gallium arsenide (F-43m, No. 216), Se_As at the As core of the 90° Shockley partial dislocation, Burgers vector 1/6⟨112⟩, line along ⟨110⟩, glide plane (111), core structure: glide set, with the double-period reconstruction, one defect per 16.0 Å of line by DFT-r2SCAN (remark: not checked against measurements; includes the potential of a charged line, which depends on the cell) → core-site defect level (-1/-2) above bulk Ev 0.51 eV, core-site defect level (-2/-3) above bulk Ev 0.68 eV
silicon (Fd-3m, No. 227), tantalum replacing silicon at the Shockley partial of 30° character, Burgers vector 1/6⟨112⟩, line along ⟨110⟩, glide plane (111), core structure: glide set, with its core atoms paired along the line, one defect per 15.4 Å of line by DFT-r2SCAN (remark: not checked against measurements) → core-site defect level (+1/0) above bulk Ev 0.39 eV, (+1/0) transition level above the bulk valence band maximum for the defect in bulk material 0.15 eV, (0/-1) transition level above the bulk valence band maximum for the defect in bulk material 0.51 eV